First-principles data

Calculations on C-site F at the Si core of the vacancy-type Frank partial dislocation in C1 Si1 [P63mc] (4H polytype, b = 1/4[0001], line direction ⟨11-20⟩, fault plane (0001), lowest-energy core found, one defect every 12.3 Å along the line) with r2SCAN meta-GGA yield a distance from F to its nearest atom (at the core, charge 0) of 1.63 Å, a Löwdin charge of F (at the core, charge 0) of -0.46 e, a distance of its best site from the core's centre (charge 0) of 0.9 Å and an excess Voronoi volume of its best site in the clean core (charge 0) of 8.6 %. Calculations on Cu on Zn's site next to N on O's site in wurtzite ZnO [P63mc] (in its lowest form at each charge) with HSE06 hybrid DFT (remark: not checked against measurements) yield a transition level above the valence band top at a hydrostatic volume change of -1.5% (+2/0) of 0.704 eV, a transition level above the valence band top at a hydrostatic volume change of +1.5% (+2/0) of 0.952 eV, a transition level above the valence band top at -2% biaxial strain in the (001) plane (+2/0) of 0.555 eV, a transition level above the valence band top at +2% biaxial strain in the (001) plane (+2/0) of 1.128 eV, a transition level above the valence band top at -1% strain under uniaxial stress along [100] in the most favourable orientation (+2/0) of 0.765 eV and a transition level above the valence band top at +1% strain under uniaxial stress along [100] in the most favourable orientation (+2/0) of 0.845 eV. Calculations on a Zn atom (bonded to 5 O; 3.20 Å from the defect) at interstitial H (charge -1; as a hydroxyl; nearest metals In at 2.5 Å, Zn at 2.5 Å, In at 2.6 Å, In at 2.7 Å and In at 3.0 Å) in amorphous ternary oxide containing indium and zinc in a mole ratio of 2 to 1 with r2SCAN meta-GGA (remark: such values missed their lab check; a learned potential made the glass; it may ionize in a larger cell; metals trap two of the electrons, and in HSE06 such forms are almost never as stable as charge +1) yield a quadrupole coupling C_Q of ⁶⁷Zn of -21.1 MHz and a field-gradient asymmetry η of 0.77. Calculations on Ta(CH3O)5 + CH3 → Ta(CH3O)4(HCHO) + CH4 (abstraction, gas phase) with ωB97X-D3(BJ) yield a C-H distance (reacting bond in the first reactant) of 1.10 Å, a C-H Mayer bond order (reacting bond in the first reactant) of 0.96, a Hirshfeld charge on the Ta in the first reactant of 0.87 e and a Hirshfeld charge on the C at the reaction site in the first reactant of -0.03 e. With LAK on r2SCAN geometries, we obtain for an O atom (bonded to 1 In, 1 Ga and 2 Zn; 2.54 Å from the defect) at interstitial H (charge -1; as a hydroxyl; nearest metals Zn at 2.4 Å, In at 2.6 Å, In at 2.7 Å, Ga at 2.9 Å and Zn at 2.9 Å) in amorphous 1:1:2 indium-gallium-zinc oxide (remark: such values missed their lab check; a learned potential made the glass; it may ionize in a larger cell; metals trap two of the electrons, and in HSE06 such forms are almost never as stable as charge +1; includes a lasting rearrangement of the glass) a quadrupole coupling C_Q of ¹⁷O of 2.40 MHz. With DFT-LDA, we obtain for BaZrO3 (perovskite, 8 f.u.) with Zn-for-Zr substitution (×1) and O vacancy (×1) (lowest-energy configuration found, relaxed at zero stress, space group Cm, pseudocubic axes a ≤ b ≤ c, single domain, clamped, 0 K) (remark: the same calculation in r2SCAN+rVV10 missed its lab check; the cell is polar, so this may be a frozen ferroelectric's response) a mean static permittivity of 40.2, a static permittivity along a of 38.4, a static permittivity along b of 38.4 and a static permittivity along c of 43.7. With PBEsol ΔSCF on r2SCAN+rVV10 geometries, we obtain for a Cl atom (bonded to Mo, and to Ta of the surface; Cl-Mo 2.56 Å, Cl-surface Ta 2.46 Å; one of 2 alike) of intact adsorbed MoOCl4 on structurally distorted (100)-oriented cubic TaN with a bare surface (at a coverage of 0.65/nm²) (remark: its lab check passed, but had no case like this; the thin slab distorts; the surface is metastable, as it has a lower form; partly dissociated, with a bond stretched by over 18%; the slab is probably too thin, so it may be 0.4 eV off; at best metastable, as a reacted form is lower) a core-level Cl 2p3/2 binding energy (from the Fermi level, calibrated to one measured line) of 198.95 eV. Calculations on an orthorhombic (Pca2_1) Hf0.5Zr0.5O2(111) ferroelectric capacitor with Ru(0001) electrodes at zero bias (6 cation planes thick, ordered alloy, hcp Ru strained to fit the film, abrupt single-domain model, polarization counted from cubic fluorite, with V in place of all the outermost cations and 1/2 O added for each outermost cation at its top interface, polarized away from the top interface, at the interface that the polarization points away from) with r2SCAN+rVV10 (remark: not checked against measurements; the film reconstructed here) yield an areal density of contacts from the film's O to the electrode's Ru of 11.0 per nm², a shortest length of contacts from the film's O to the electrode's Ru of 1.92 Å, a mean length of contacts from the film's O to the electrode's Ru of 2.01 Å, an areal density of contacts from the film's V to the electrode's Ru of 13.3 per nm², a shortest length of contacts from the film's V to the electrode's Ru of 3.50 Å and a mean length of contacts from the film's V to the electrode's Ru of 3.53 Å. Calculations on AlH(CH3) adsorbed on Al-terminated θ-CuAl2(001) precovered with 3.8 (Cp) per nm² (in-plane cell area 1.83 nm²) with rev-vdW-DF2 (remark: the surface itself rearranges; an adsorbed state may be short-lived; the search may have missed a lower arrangement of the layer) yield a net Bader charge on the adsorbate of 0.30 e, a work function change on adsorption of 0.04 eV and a highest harmonic wavenumber of the adsorbate of 3026 cm-1. Calculations on a Cd atom occupying an Al lattice site in ordered Ga0.25Al0.75P [P-43m] (alloy with an ordered atomic arrangement) with r2SCAN with HSE06 band edges (remark: not converged with the cell's size; this method missed its lab check) yield a transition level above valence band (0/-1) of 0.32 eV and a transition level below conduction band (0/-1) of 1.99 eV. With r2SCAN+rVV10, we obtain for the etch step (*Ge)(*Si)(*SiH)Ge(OH) + H2O(g) + H2O(g) → (*Ge)(*SiH)Ge(OH)2 + *SiH + H2O(g) (H2O breaking the Ge-Si back bond, with a second H2O as the proton's relay) on H-covered Si0.5Ge0.5(100) surface (2×1, 1 H on each dimer atom) (initial d(Ge–O) = 1.81 Å, d(Ge–Si) = 2.40 and 2.48 Å, d(Ge–Ge) = 2.45 Å at the reacting Ge, cleaved bond 2.40 Å, cell area 1.22 nm²) (remark: this method missed its lab check on barriers; one random arrangement of the alloy) an activation barrier (from the adsorbed state) of 2.03 eV, a transition-state energy (relative to the separated reactants) of 1.00 eV and a reverse barrier (from the adsorbed products) of 1.25 eV. Calculations on Ge–Si bond oxidation in Ge(SiH3)F2-SiH3 (SiGe model cluster) by aqueous HO2⁻ (multistep oxidation in 1 M etchant with 3 extra explicit solvent waters) with PBE0-D3(BJ)/SMD//B3LYP-D4 (remark: this method missed its lab check; no saddle was found, so a constrained structure stands in for it) yield a Gibbs energy of the first transition state relative to the separated reactants (Ge-O forms, 25 °C) of 19.4 kJ/mol and a Gibbs energy of the third transition state relative to the separated reactants (Ge-Si breaks, 25 °C) of 2.6 kJ/mol. With r2SCAN+rVV10, we obtain for wz-AlN:B,La with 4.17% B and 4.17% La as percentages of all cation sites (σ = 0, Al44B2La2N48 SQS (one configuration), homogeneous P reversal, wurtzite → h-BN-like → inverted wurtzite) a volume per cation site (at the transition state) of 20.28 Å³, a c/a ratio (at the transition state) of 1.281 and a theoretical band gap (at the transition state) of 2.97 eV. Calculations on the reaction Ni(CH2CHCH2)2(g) → Ni(s) + 2 C2H2(g) + 2 CH3(g) with optB88-vdW//rev-vdW-DF2 (remark: this method missed its lab check, putting depositions too far uphill) yield an electronic reaction energy of 6.42 eV, a reaction free energy with each gas at 1 bar (200 °C) of 3.71 eV, a reaction free energy with each gas at 1 bar (300 °C) of 3.22 eV and a reaction free energy with each gas at 1 bar (400 °C) of 2.73 eV. With r2SCAN+rVV10//rev-vdW-DF2, we obtain for the reaction Al(N(CH3)2)(EtCp)* → Al(N(CH3)2)* + (EtCp)* on Al-terminated NiAl(100) (remark: the same calculation in rev-vdW-DF2 missed its lab check; an adsorbate's ring lies on the surface, and has nearly left its metal; the barrier may be far too high, as the top wasn't joined to the reactant; no saddle, as the path falls straight to the products) an energy of the proposed path's top above the adsorbed reactant of 0.80 eV. With HSE06 on r2SCAN geometries, we obtain for a Ga atom (bonded to 4 O; 2.77 Å from the defect) at an O vacancy holding two H (charge +2; as one H on metal and a hydroxyl; the missing O was bonded to 2 In and 2 Ga; nearest metals Ga at 2.0 Å, In at 2.3 Å, Ga at 2.3 Å, In at 3.0 Å and In at 3.3 Å) in amorphous ternary oxide containing indium and gallium in a mole ratio of 1 to 1 (remark: such values missed their lab check; a learned potential made the glass) a quadrupole coupling C_Q of ⁷¹Ga of 24.2 MHz. Calculations on a Te atom occupying a P lattice site next to a Ga vacancy in Ga1 P1 (charge -2, atom: P with 3 Ga at 2.31 to 2.32 Å, 2.2 Å from the defect) with r2SCAN meta-GGA yield a Bader charge of P (ground state) of -0.70 e and a change in the Bader charge of P (from the perfect crystal) of 0.10 e. With collision-limit rate theory on r2SCAN-D4//ωB97X-D3(BJ), we obtain for the reaction of Ti(CH3O)3I with CH3OH to form Ti(CH3O)4 and HI in the gas phase (remark: the same calculation in ωB97M-V missed its lab check on rates; no saddle was found, and the real rate may be far lower; a second search found a slower path, over a saddle) a log10 of an upper bound on the rate constant in cm³ molecule⁻¹ s⁻¹ (100 °C, high-pressure limit) of -13.6, a log10 of an upper bound on the rate constant in cm³ molecule⁻¹ s⁻¹ (200 °C, high-pressure limit) of -12.9, a log10 of an upper bound on the rate constant in cm³ molecule⁻¹ s⁻¹ (300 °C, high-pressure limit) of -12.4 and a log10 of an upper bound on the rate constant in cm³ molecule⁻¹ s⁻¹ (400 °C, high-pressure limit) of -12.1. Calculations on an O atom (bonded to 1 Ga and 3 Zn at 1.85 to 2.22 Å) in amorphous Ga-Zn oxide (Ga:Zn = 1:5) (defect-free, quenched sample 3) with HSE06 on r2SCAN geometries (remark: such values missed their lab check; a learned potential made the glass) yield a quadrupole coupling C_Q of ¹⁷O of 2.80 MHz. With HSE06 on r2SCAN geometries, we obtain for an O atom (bonded to 1 In and 3 Zn at 1.95 to 2.48 Å) in amorphous 1:1:4 indium-gallium-zinc oxide (pristine, quenched model 6) (remark: such values missed their lab check; a learned potential made the glass) a quadrupole coupling C_Q of ¹⁷O of -1.77 MHz. With optB86b-vdW, we obtain for the ML GaSe/ML Ga2Se3 vdW heterostructure (Ga2Se3 in the polar α-In2Se3 phase) (1×1-on-1×1 interface, polar layer strained to the common lattice, its dipole oriented away from the GaSe adjoining its hexacoordinate side) (remark: not checked against measurements; sensitive to the choice of valence shells) an interlayer binding energy of 19.97 meV/Å² and an interlayer spacing between the facing atomic planes of 3.120 Å. With ωB97M-V/SMD//B3LYP-D4, we obtain for the hydrolysis TS of the W-O bond in the WO3 cluster model WO2(OH)-OWO2OH, solvated in water (3 further explicit waters, in pure water, hydrolysis; at this point: W-O breaks) a W-O Wiberg bond order (bond to the leaving group) of 0.05 and an intrinsic atomic orbital charge on the leaving O of -0.72 e. With PBEsol ΔSCF on r2SCAN+rVV10 geometries, we obtain for a surface Hf atom (bonded to 4 O and 2 F, and to C of the adsorbate; 1.0 Å below the adsorbate-free surface's top heavy atom) beside intact adsorbed C2H4 on fluorinated (001) surface of monoclinic HfO2 with a bridging F coverage of 7.6 nm⁻² (at a coverage of 0.95/nm²) (remark: its lab check passed, but had no case like this; one of several forms of this termination; the surface is metastable, as it has a lower form; its calibration, in a metal, may not carry over; less sure for a transition metal in a compound) a core-level Hf 4f7/2 binding energy (from the vacuum level of the adsorbate-free surface, calibrated to one measured line) of 22.33 eV. With r2SCAN meta-GGA, we obtain for an O atom (bonded to 2 Ga and 1 Zn; 3.35 Å from the defect) at an O vacancy (charge +2; the missing O was bonded to 1 Ga and 2 Zn; nearest metals Zn at 2.5 Å, Zn at 2.5 Å, Ga at 2.8 Å, Ga at 3.1 Å and Ga at 3.4 Å) in amorphous ternary oxide containing gallium and zinc in a mole ratio of 1 to 1 (remark: not checked against measurements; a learned potential made the glass; includes a lasting rearrangement of the glass; without the cell's charged background, about 0.2 eV higher per unit of positive charge; with the core hole its sign may differ) an initial-state O 1s binding-energy shift (relative to its element's mean in the defect-free film) of -0.30 eV and an initial-state O 1s binding-energy shift (relative to the same atom without the defect) of -0.01 eV. Calculations on the aqueous equilibrium [Cr(H2O)6]³⁺ + Br⁻ ⇌ [CrBr(H2O)5]²⁺ + H2O with r2SCAN-D4/SMD//B3LYP-D4 with 12 explicit outer waters (remark: the same calculation in ωB97M-V/SMD missed its lab check; the method's mean absolute error on like measurements is 2.9 log units) yield a log10 of the binding constant at 25 °C of -3.0. Calculations on HfS2(P-3m1):Nb_Hf 4.17%, 6.2×10²⁰ cm⁻³ (bulk layered crystal, periodic array of neutral dopants, at the undoped r2SCAN+rVV10 lattice, site symmetry 2/m, no spin-orbit coupling) with LAK on r2SCAN+rVV10 geometries (remark: not checked against measurements; another form is close in energy, and other methods may prefer it; other states lie between the host-like edges) yield a theoretical change in the band gap on doping (between the host-like band edges) of -0.114 eV. With LAK on r2SCAN geometries, we obtain for a Ga atom (bonded to 5 O; 3.11 Å from the defect) at interstitial H (charge -1; as H on metal; nearest metals Ga at 1.5 Å, Ga at 1.9 Å, Ga at 2.8 Å, In at 3.0 Å and Ga at 3.1 Å) in amorphous ternary oxide containing indium and gallium in a mole ratio of 1 to 2 (remark: such values missed their lab check; a learned potential made the glass; usually not the lowest form at this charge) a quadrupole coupling C_Q of ⁷¹Ga of -18.5 MHz. With r2SCAN+rVV10, we obtain for the reaction N-H* + SiH3(NiPr2) → N-SiH3* + HNiPr2 (first ligand exchange) on NH2-functionalized Si(100)-(2×1) with one NH2/H pair on each dimer, identically oriented throughout the row (in-plane supercell area of 1.18 nm²) a change in the cell's outward dipole (after the step, with any gaseous product gone, from the surface before the step) of -0.03 e Å. Calculations on a coherent, periodic (110) multilayer of perovskite-phase SrTiO3 and SrZrO3 (3:1 cation-plane layering, stress-free cell, P21 symmetry, pc axes with a ≤ b, single domain at 0 K under fixed strain) with DFT-LDA (remark: the same calculation in r2SCAN+rVV10 missed its lab check; the cell is polar, so this may be a frozen ferroelectric's response; omits the quantum motion that keeps real SrTiO3 non-polar) yield a permittivity between fields of ±1 MV/cm (normal to the layers) of 81.0, a polarization induced by 1 MV/cm (normal to the layers) of 7.08 μC/cm² and an energy density stored at 1 MV/cm (normal to the layers) of 3.51 J/cm³. Calculations on rupture of the Si-O bond of Si(OH)2-O in cyclic Si(OH)2O(SiH2O)4 by H2PO4⁻ in water, Si(OH)2O(SiH2O)4 serving as a cluster model of SiO2 (microsolvated by 3 extra waters, 1 mol/L etchant, associative route) with r2SCAN-D4/SMD//B3LYP-D4 (remark: this method missed its lab check; the change with temperature is unreliable) yield a log10 of the Eyring rate per bond in s⁻¹ (80 °C, 1 mol/L of etchant) of 4.7 and a log10 of the Eyring rate per bond in s⁻¹ (160 °C, 1 mol/L of etchant) of 4.2. With r2SCAN on HSE06 geometries, we obtain for Ga on Mg's site next to a vacancy of Mg in MgO [Fm-3m] (charge 0, spin 1/2, about Cs symmetry, nucleus: O with 6 Mg at 2.08 to 2.15 Å, 2.95 Å from the atom with the most spin) (remark: HSE06, which gave the structure, may spread the hole too far) a quadrupole coupling eQVzz/h of ¹⁷O of -0.59 MHz and a net spin on the atom (in its Voronoi cell) of 0.026 electrons. Calculations on a Rh atom occupying a Ti lattice site in Al1 N2 Ti1 [I41/amd] (alloy with an ordered atomic arrangement) with RPBE on r2SCAN geometries (remark: not checked against measurements) yield a solution energy (against bulk Rh and bulk Ti) of 4.84 eV.